[PET-MAD-S 1.6 (machine-learned potential)] InCuAu2 [#123], +2% biaxial strain in the (001) plane: elastic strain energy = 1.829 meV atom⁻¹, direction-averaged in-plane stress σip (positive for tension) = 0.882 GPa
[MACE-MPA-0 (machine-learned potential)] SnPbGe2 [Pmm2], +3% shear strain between [010] and [100]: elastic strain energy = 0.661 meV atom⁻¹, σ_shear = 0.232 GPa
[PET-OMAD-S (machine-learned potential)] fluorite-type Al2Cu [Fm-3m], -3% biaxial strain in the (001) plane: elastic strain energy = 15.20 meV atom⁻¹, direction-averaged in-plane stress σip (positive for tension) = -5.218 GPa
[GGA-PBEsol] ordered InP0.5As0.5 [#122], +1.5% uniaxial strain along [001]: elastic strain energy = 0.995 meV atom⁻¹, uniaxial stress (+ tensile, − compressive) = 0.803 GPa
[GGA-PBEsol] C [Fd-3m], -1.5% uniaxial strain along [110], other dimensions held: elastic strain energy = 4.936 meV atom⁻¹, uniaxial stress (+ tensile, − compressive) = -18.55 GPa
[GGA-PBE] SnGeSb2Te5 [Cm], -1% uniaxial strain along [001]: elastic strain energy = 0.516 meV atom⁻¹, uniaxial stress (+ tensile, − compressive) = -0.405 GPa
[PBE+D3(BJ)] ordered WS0.5Se1.5 [#156], +1% uniaxial strain along [1-100]: elastic strain energy = 0.974 meV atom⁻¹, uniaxial stress (+ tensile, − compressive) = 1.879 GPa
[PET-OMAD-S+D3(BJ) (machine-learned potential)] TiGe3O8 [#12], +1% biaxial strain in the (010) plane: elastic strain energy = 2.178 meV atom⁻¹, direction-averaged in-plane stress σip (positive for tension) = 3.555 GPa
[rigid-ion Morse (force field)] MgGeO3 [#8], +0.5% uniaxial strain along [100]: elastic strain energy = 0.112 meV atom⁻¹, uniaxial stress (+ tensile, − compressive) = 0.650 GPa
[PET-MAD-S 1.6 (machine-learned potential)] ordered Hf0.25Ti0.75Si [#31], -0.5% biaxial strain in the (001) plane: elastic strain energy = 0.730 meV atom⁻¹, direction-averaged in-plane stress σip (positive for tension) = -1.539 GPa
[rigid-ion Morse (force field)] diopside (CaMgSi2O6) [C2/c], +0.75% uniaxial strain along [010]: elastic strain energy = 0.257 meV atom⁻¹, uniaxial stress (+ tensile, − compressive) = 0.962 GPa
[LDA] Ge4N4OS [#8], -3% biaxial strain in the (001) plane: elastic strain energy = 16.58 meV atom⁻¹, direction-averaged in-plane stress σip (positive for tension) = -6.033 GPa
[PET-OMAD-S+D3(BJ) (machine-learned potential)] rhombohedral perovskite GaLaO3, +2.4% biaxial strain in the (0001) plane, other dimensions held: elastic strain energy = 15.49 meV atom⁻¹, direction-averaged in-plane stress σip (positive for tension) = 8.082 GPa
[CHGNet 0.3.0 (machine-learned potential)] W3O8 [#65], +1.5% biaxial strain in the (001) plane: elastic strain energy = 9.422 meV atom⁻¹, direction-averaged in-plane stress σip (positive for tension) = 8.186 GPa
[PET-MAD-S 1.6 (machine-learned potential)] zinc blende InN, +2% biaxial strain in the (111) plane: elastic strain energy = 10.72 meV atom⁻¹, direction-averaged in-plane stress σip (positive for tension) = 5.297 GPa
[LAK] Al6P5N [#157], +2.4% biaxial strain in the (0001) plane: elastic strain energy = 15.25 meV atom⁻¹, direction-averaged in-plane stress σip (positive for tension) = 5.323 GPa
[PET-MAD-S 1.6 (machine-learned potential)] ordered Ta0.25Nb0.75N [#187], +0.8% uniaxial strain along [11-20]: elastic strain energy = 0.772 meV atom⁻¹, uniaxial stress (+ tensile, − compressive) = 3.080 GPa
[PET-OMat-S (machine-learned potential)] cubic TiSrO3, +1% uniaxial strain along [001]: elastic strain energy = 0.959 meV atom⁻¹, uniaxial stress (+ tensile, − compressive) = 2.483 GPa
[MACE-MPA-0+D3(BJ) (machine-learned potential)] hexagonal Gd2O3 [P-3m1], -1% uniaxial strain along [11-20]: elastic strain energy = 0.366 meV atom⁻¹, uniaxial stress (+ tensile, − compressive) = -0.804 GPa
[GGA-PBE] Ti8CaSr7O24 [#221], +1% biaxial strain in the (111) plane, other dimensions held: elastic strain energy = 2.721 meV atom⁻¹, direction-averaged in-plane stress σip (positive for tension) = 3.882 GPa
[GGA-PBE] ScInSi2O7 [C2], +3% shear strain between [010] and [001]: elastic strain energy = 2.902 meV atom⁻¹, σ_shear = 2.521 GPa
[LAK] Y2GaSc2N5 [#139], +1% uniaxial strain along [100]: elastic strain energy = 1.174 meV atom⁻¹, uniaxial stress (+ tensile, − compressive) = 2.936 GPa
[PET-MAD-S 1.6 (machine-learned potential)] Sn2BiNbO6, sheet, +0.8% biaxial strain in its plane: elastic strain energy = 1.209 meV atom⁻¹, mean in-plane 2D stress (positive = tensile) = 0.891 N/m
[LDA] α-Ge3N4, -2.4% biaxial strain in the (0001) plane: elastic strain energy = 16.64 meV atom⁻¹, direction-averaged in-plane stress σip (positive for tension) = -9.403 GPa
[EAM (force field)] W3TaTi2 [#156], +0.8% biaxial strain in the (0001) plane: elastic strain energy = 2.474 meV atom⁻¹, direction-averaged in-plane stress σip (positive for tension) = 2.917 GPa
[r²SCAN] ZnCd4Mg2S7 [#166], +2% biaxial strain in the (0001) plane: elastic strain energy = 7.100 meV atom⁻¹, direction-averaged in-plane stress σip (positive for tension) = 2.925 GPa
[GGA-PBE] SnPb2SSe2 [#71], -1.5% uniaxial strain along [100]: elastic strain energy = 1.122 meV atom⁻¹, uniaxial stress (+ tensile, − compressive) = -0.804 GPa
[SevenNet-l3i5+D3(BJ) (machine-learned potential)] HfS3 [P21/m], +4.5% biaxial strain in the (001) plane, other dimensions held: elastic strain energy = 25.39 meV atom⁻¹, direction-averaged in-plane stress σip (positive for tension) = 4.238 GPa
[PET-OMAD-S+D3(BJ) (machine-learned potential)] Hg4GeS6 [Cc], +0.75% biaxial strain in the (001) plane: elastic strain energy = 0.550 meV atom⁻¹, direction-averaged in-plane stress σip (positive for tension) = 0.537 GPa
[PET-MAD-S 1.6 (machine-learned potential)] GaInNAs [#160], +2.4% biaxial strain in the (0001) plane, other dimensions held: elastic strain energy = 9.329 meV atom⁻¹, direction-averaged in-plane stress σip (positive for tension) = 3.169 GPa
[r²SCAN] CoIrNi2Si8 [R-3m], -2% uniaxial strain along [0001] (remark: doubtful: it includes the strain energy of another functional's geometry): elastic strain energy = 5.246 meV atom⁻¹
[GGA-PBEsol] Y2Sc3Al2N7 [R3m], +0.5% biaxial strain in the (0001) plane: elastic strain energy = 0.729 meV atom⁻¹, direction-averaged in-plane stress σip (positive for tension) = 2.266 GPa